## In-Ga-Zn oxide (amorphous, 2:3:1 metal atomic ratio), O atom (neighbours Zn at 1.88 Å (which has 4 O), In at 2.07 Å (5 O), In at 2.09 Å (6 O)), defect-free, quenched sample 4, 1 eV broadening, energy scale calibrated to ZnO's measured peak
LAK with a full core hole on r2SCAN geometries results
remark: not checked against measurements; a learned potential made the glass
X-ray absorption cross-section σ at O K-edge peak 1 of 4: 1.03 Mb
peak absorption cross section at the oxygen K edge (2nd peak out of 4): 0.58 Mb
O K-edge XAS peak height (absolute cross section, 3rd of 4 peaks): 0.58 Mb
maximum cross-section of the 4th of 4 peaks in the O K-edge absorption spectrum: 0.46 Mb

## amorphous-phase InGaZnO4, O atom (of a hydroxyl; neighbours In at 2.05 Å (which has 6 O), In at 2.12 Å (6 O); H at 0.978 Å; 0.98 Å from the defect) at interstitial H (charge +1; as a hydroxyl; nearest metals Ga at 2.3 Å, In at 2.5 Å, Zn at 2.5 Å, In at 2.8 Å and In at 3.4 Å), 1 eV broadening, energy scale calibrated to ZnO's measured peak
r2SCAN with a full core hole results
remark: not checked against measurements; a learned potential made the glass; includes a lasting rearrangement of the glass
X-ray absorption cross-section σ at O K-edge peak 1 of 2: 0.76 Mb
peak absorption cross section at the oxygen K edge (2nd peak out of 2): 1.25 Mb

## In-Ga-O in the amorphous phase (In:Ga at. ratio 1:2), O atom (neighbours Ga at 1.83 Å (which has 4 O), In at 2.08 Å (5 O), In at 2.20 Å (6 O)), defect-free, quenched sample 3, 1 eV broadening, energy scale calibrated to ZnO's measured peak
r2SCAN with a full core hole results
remark: not checked against measurements; a learned potential made the glass
X-ray absorption cross-section σ at O K-edge peak 1 of 2: 0.88 Mb
peak absorption cross section at the oxygen K edge (2nd peak out of 2): 1.16 Mb

## amorphous In-Zn oxide (In:Zn = 1:1), O atom (neighbours In at 2.01 Å (which has 4 O), In at 2.07 Å (6 O), In at 2.10 Å (6 O)), defect-free, quenched sample 7, 1 eV broadening, energy scale calibrated to ZnO's measured peak
r2SCAN with half a core hole results
remark: not checked against measurements; a learned potential made the glass
X-ray absorption cross-section σ at O K-edge peak 1 of 4: 0.94 Mb
peak absorption cross section at the oxygen K edge (2nd peak out of 4): 0.80 Mb
O K-edge XAS peak height (absolute cross section, 3rd of 4 peaks): 0.90 Mb
maximum cross-section of the 4th of 4 peaks in the O K-edge absorption spectrum: 0.45 Mb

## In-Ga-Zn oxide (amorphous, 3:1:2 metal atomic ratio), O atom (neighbours Ga at 1.88 Å (which has 5 O), Zn at 2.07 Å (5 O), In at 2.08 Å (5 O), Zn at 2.27 Å (5 O); 3.16 Å from the defect) at an O vacancy (charge +2; the missing O was bonded to 3 In; nearest metals In at 2.5 Å, In at 2.6 Å, In at 3.0 Å, Zn at 3.2 Å and Zn at 3.4 Å), 1 eV broadening, energy scale calibrated to ZnO's measured peak
LAK with a full core hole on r2SCAN geometries results
remark: not checked against measurements; a learned potential made the glass
X-ray absorption cross-section σ at O K-edge peak 1 of 3: 1.14 Mb
peak absorption cross section at the oxygen K edge (2nd peak out of 3): 0.66 Mb
O K-edge XAS peak height (absolute cross section, 3rd of 3 peaks): 0.49 Mb

## amorphous Ga-Zn oxide (Ga:Zn = 2:1), O atom (neighbours Ga at 1.80 Å (which has 4 O), Ga at 1.81 Å (4 O), Zn at 1.94 Å (4 O); 2.79 Å from the defect) at an O vacancy (charge +2; the missing O was bonded to 2 Ga and 1 Zn; nearest metals Zn at 2.2 Å, Ga at 2.7 Å, Ga at 3.3 Å, Ga at 3.5 Å and Zn at 3.5 Å), 1 eV broadening, energy scale calibrated to ZnO's measured peak
LAK with a full core hole on r2SCAN geometries results
remark: not checked against measurements; a learned potential made the glass
X-ray absorption cross-section σ at O K-edge peak 1 of 3: 0.96 Mb
peak absorption cross section at the oxygen K edge (2nd peak out of 3): 1.15 Mb
O K-edge XAS peak height (absolute cross section, 3rd of 3 peaks): 0.51 Mb

## In-Zn-O in the amorphous phase (In:Zn at. ratio 1:3), O atom (neighbours Zn at 2.06 Å (which has 3 O), In at 2.12 Å (5 O), In at 2.17 Å (5 O), In at 2.33 Å (6 O); 2.72 Å from the defect) at an O vacancy (charge 0; the missing O was bonded to 1 In and 3 Zn; nearest metals Zn at 1.6 Å, Zn at 1.8 Å, Zn at 1.8 Å, In at 2.6 Å and Zn at 3.1 Å), 1 eV broadening, energy scale calibrated to ZnO's measured peak
r2SCAN with a full core hole results
remark: not checked against measurements; a learned potential made the glass
X-ray absorption cross-section σ at O K-edge peak 1 of 3: 1.17 Mb
peak absorption cross section at the oxygen K edge (2nd peak out of 3): 0.54 Mb
O K-edge XAS peak height (absolute cross section, 3rd of 3 peaks): 0.66 Mb

## amorphous In-Ga-Zn oxide (In:Ga:Zn = 5:1:3), O atom (neighbours Zn at 2.00 Å (which has 4 O), In at 2.18 Å (6 O), In at 2.22 Å (6 O), In at 2.25 Å (5 O)), defect-free, quenched sample 5, 1 eV broadening, energy scale calibrated to ZnO's measured peak
r2SCAN with half a core hole results
remark: not checked against measurements; a learned potential made the glass
X-ray absorption cross-section σ at O K-edge peak 1 of 2: 0.83 Mb
peak absorption cross section at the oxygen K edge (2nd peak out of 2): 1.17 Mb

## In-Ga-Zn oxide (amorphous, 1:1:4 metal atomic ratio), O atom (neighbours Zn at 1.89 Å (which has 4 O), Zn at 1.94 Å (4 O), Zn at 1.95 Å (4 O)), defect-free, quenched sample 6, 1 eV broadening, energy scale calibrated to ZnO's measured peak
LAK with a full core hole on r2SCAN geometries results
remark: not checked against measurements; a learned potential made the glass
X-ray absorption cross-section σ at O K-edge peak 1 of 4: 1.03 Mb
peak absorption cross section at the oxygen K edge (2nd peak out of 4): 0.75 Mb
O K-edge XAS peak height (absolute cross section, 3rd of 4 peaks): 0.49 Mb
maximum cross-section of the 4th of 4 peaks in the O K-edge absorption spectrum: 0.45 Mb

## amorphous Ga-Zn oxide (Ga:Zn = 5:1), O atom (neighbours Ga at 1.86 Å (which has 4 O), Ga at 1.87 Å (4 O), Zn at 1.97 Å (4 O); 2.23 Å from the defect) at an O vacancy (charge +2; the missing O was bonded to 2 Ga and 1 Zn; nearest metals Ga at 2.0 Å, Zn at 2.4 Å, Ga at 2.9 Å, Ga at 3.0 Å and Ga at 3.1 Å), 1 eV broadening, energy scale calibrated to ZnO's measured peak
LAK with a full core hole on r2SCAN geometries results
remark: not checked against measurements; a learned potential made the glass; includes a lasting rearrangement of the glass
X-ray absorption cross-section σ at O K-edge peak 1 of 2: 1.38 Mb
peak absorption cross section at the oxygen K edge (2nd peak out of 2): 1.04 Mb

## In-Zn-O in the amorphous phase (In:Zn at. ratio 1:5), O atom (neighbours Zn at 1.97 Å (which has 4 O), Zn at 2.03 Å (5 O), In at 2.21 Å (6 O), In at 2.22 Å (6 O); 3.74 Å from the defect) at an O vacancy (charge +2; the missing O was bonded to 3 In; nearest metals In at 2.1 Å, In at 2.3 Å, In at 2.9 Å, Zn at 2.9 Å and Zn at 3.1 Å), 1 eV broadening, energy scale calibrated to ZnO's measured peak
r2SCAN with half a core hole results
remark: not checked against measurements; a learned potential made the glass; includes a lasting rearrangement of the glass
X-ray absorption cross-section σ at O K-edge peak 1 of 4: 0.99 Mb
peak absorption cross section at the oxygen K edge (2nd peak out of 4): 1.07 Mb
O K-edge XAS peak height (absolute cross section, 3rd of 4 peaks): 1.15 Mb
maximum cross-section of the 4th of 4 peaks in the O K-edge absorption spectrum: 0.40 Mb

## In-Ga-Zn oxide (amorphous, 3:2:1 metal atomic ratio), O atom (neighbours In at 2.08 Å (which has 4 O), In at 2.10 Å (6 O), In at 2.11 Å (5 O), In at 2.23 Å (6 O); 2.82 Å from the defect) at an O vacancy (charge +2; the missing O was bonded to 4 In; nearest metals In at 2.4 Å, In at 2.6 Å, In at 2.6 Å, In at 2.7 Å and Ga at 3.8 Å), 1 eV broadening, energy scale calibrated to ZnO's measured peak
LAK with a full core hole on r2SCAN geometries results
remark: not checked against measurements; a learned potential made the glass
X-ray absorption cross-section σ at O K-edge peak 1 of 4: 0.78 Mb
peak absorption cross section at the oxygen K edge (2nd peak out of 4): 0.84 Mb
O K-edge XAS peak height (absolute cross section, 3rd of 4 peaks): 0.79 Mb
maximum cross-section of the 4th of 4 peaks in the O K-edge absorption spectrum: 0.68 Mb

## In-Ga-Zn oxide (amorphous, 1:4:1 metal atomic ratio), mean spectrum of 8 random O atoms, defect-free, quenched sample 4, 1 eV broadening, energy scale calibrated to ZnO's measured peak
LAK with a full core hole on r2SCAN geometries results
remark: not checked against measurements; a learned potential made the glass
X-ray absorption cross-section σ at O K-edge peak 1 of 2: 0.97 Mb
peak absorption cross section at the oxygen K edge (2nd peak out of 2): 0.77 Mb

## In-Zn-O in the amorphous phase (In:Zn at. ratio 5:1), O atom (neighbours In at 2.14 Å (which has 6 O), In at 2.14 Å (5 O), Zn at 2.15 Å (5 O), In at 2.25 Å (6 O)), defect-free, quenched sample 6, 1 eV broadening, energy scale calibrated to ZnO's measured peak
LAK with a full core hole on r2SCAN geometries results
remark: not checked against measurements; a learned potential made the glass
X-ray absorption cross-section σ at O K-edge peak 1 of 3: 0.92 Mb
peak absorption cross section at the oxygen K edge (2nd peak out of 3): 0.75 Mb
O K-edge XAS peak height (absolute cross section, 3rd of 3 peaks): 0.33 Mb

## In-Ga-Zn oxide (amorphous, 2:1:2 metal atomic ratio), O atom (of a hydroxyl; neighbours Zn at 1.96 Å (which has 4 O), Zn at 2.01 Å (4 O), In at 2.28 Å (6 O); H at 0.981 Å; 0.98 Å from the defect) at interstitial H (charge +1; as a hydroxyl; nearest metals Zn at 2.5 Å, Zn at 2.5 Å, Ga at 2.5 Å, In at 2.7 Å and In at 3.2 Å), 1 eV broadening, energy scale calibrated to ZnO's measured peak
r2SCAN with a full core hole results
remark: not checked against measurements; a learned potential made the glass
X-ray absorption cross section at the single peak of the oxygen K edge: 1.60 Mb

## In-Zn-O in the amorphous phase (In:Zn at. ratio 2:1), mean spectrum of 8 random O atoms, defect-free, quenched sample 8, 1 eV broadening, energy scale calibrated to ZnO's measured peak
r2SCAN with a full core hole results
remark: not checked against measurements; a learned potential made the glass
X-ray absorption cross-section σ at O K-edge peak 1 of 2: 0.84 Mb
peak absorption cross section at the oxygen K edge (2nd peak out of 2): 0.77 Mb

## In-Ga-Zn oxide (amorphous, 2:1:1 metal atomic ratio), mean spectrum of 8 random O atoms, defect-free, quenched sample 7, 1 eV broadening, energy scale calibrated to ZnO's measured peak
LAK with a full core hole on r2SCAN geometries results
remark: not checked against measurements; a learned potential made the glass
X-ray absorption cross-section σ at O K-edge peak 1 of 2: 0.89 Mb
peak absorption cross section at the oxygen K edge (2nd peak out of 2): 0.80 Mb

## In-Ga-O in the amorphous phase (In:Ga at. ratio 3:1), O atom (neighbours In at 2.05 Å (which has 5 O), In at 2.08 Å (5 O), In at 2.12 Å (6 O)), defect-free, quenched sample 5, 1 eV broadening, energy scale calibrated to ZnO's measured peak
r2SCAN with a full core hole results
remark: not checked against measurements; a learned potential made the glass
X-ray absorption cross-section σ at O K-edge peak 1 of 4: 0.98 Mb
peak absorption cross section at the oxygen K edge (2nd peak out of 4): 0.95 Mb
O K-edge XAS peak height (absolute cross section, 3rd of 4 peaks): 0.62 Mb
maximum cross-section of the 4th of 4 peaks in the O K-edge absorption spectrum: 0.34 Mb

## amorphous In-Ga-Zn oxide (In:Ga:Zn = 10:1:1), mean spectrum of 8 random O atoms, defect-free, quenched sample 6, 1 eV broadening, energy scale calibrated to ZnO's measured peak
r2SCAN with a full core hole results
remark: not checked against measurements; a learned potential made the glass
X-ray absorption cross-section σ at O K-edge peak 1 of 2: 0.95 Mb
peak absorption cross section at the oxygen K edge (2nd peak out of 2): 0.74 Mb

## In-Ga-Zn oxide (amorphous, 2:1:3 metal atomic ratio), O atom (neighbours Zn at 1.90 Å (which has 4 O), In at 2.08 Å (5 O), In at 2.15 Å (6 O), In at 2.28 Å (6 O)), defect-free, quenched sample 3, 1 eV broadening, energy scale calibrated to ZnO's measured peak
r2SCAN with a full core hole results
remark: not checked against measurements; a learned potential made the glass
X-ray absorption cross-section σ at O K-edge peak 1 of 5: 1.00 Mb
peak absorption cross section at the oxygen K edge (2nd peak out of 5): 0.85 Mb
O K-edge XAS peak height (absolute cross section, 3rd of 5 peaks): 0.65 Mb
maximum cross-section of the 4th of 5 peaks in the O K-edge absorption spectrum: 0.46 Mb
maximum cross-section of the 5th of 5 peaks in the O K-edge absorption spectrum: 0.46 Mb

## amorphous In-Ga-Zn oxide (In:Ga:Zn = 4:1:1), O atom (neighbours In at 2.03 Å (which has 5 O), In at 2.11 Å (5 O), In at 2.19 Å (4 O); 2.59 Å from the defect) at an O vacancy (charge +2; the missing O was bonded to 3 In; nearest metals In at 2.3 Å, In at 2.5 Å, In at 2.8 Å, In at 3.0 Å and In at 3.1 Å), 1 eV broadening, energy scale calibrated to ZnO's measured peak
r2SCAN with half a core hole results
remark: not checked against measurements; a learned potential made the glass
X-ray absorption cross-section σ at O K-edge peak 1 of 4: 0.92 Mb
peak absorption cross section at the oxygen K edge (2nd peak out of 4): 0.77 Mb
O K-edge XAS peak height (absolute cross section, 3rd of 4 peaks): 0.96 Mb
maximum cross-section of the 4th of 4 peaks in the O K-edge absorption spectrum: 0.50 Mb

## In-Ga-Zn oxide (amorphous, 1:1:2 metal atomic ratio), O atom (neighbours Ga at 1.82 Å (which has 4 O), Ga at 1.86 Å (4 O), Zn at 2.03 Å (4 O)), defect-free, quenched sample 5, 1 eV broadening, energy scale calibrated to ZnO's measured peak
LAK with a full core hole on r2SCAN geometries results
remark: not checked against measurements; a learned potential made the glass
X-ray absorption cross-section σ at O K-edge peak 1 of 2: 1.33 Mb
peak absorption cross section at the oxygen K edge (2nd peak out of 2): 0.42 Mb

## In-Zn-O in the amorphous phase (In:Zn at. ratio 1:2), O atom (neighbours Zn at 1.92 Å (which has 4 O), Zn at 1.98 Å (4 O), Zn at 1.98 Å (4 O), Zn at 1.99 Å (4 O)), defect-free, quenched sample 7, rearranged to a lower form, 1 eV broadening, energy scale calibrated to ZnO's measured peak
r2SCAN with half a core hole results
remark: not checked against measurements; a learned potential made the glass
X-ray absorption cross-section σ at O K-edge peak 1 of 4: 1.30 Mb
peak absorption cross section at the oxygen K edge (2nd peak out of 4): 0.83 Mb
O K-edge XAS peak height (absolute cross section, 3rd of 4 peaks): 0.68 Mb
maximum cross-section of the 4th of 4 peaks in the O K-edge absorption spectrum: 0.55 Mb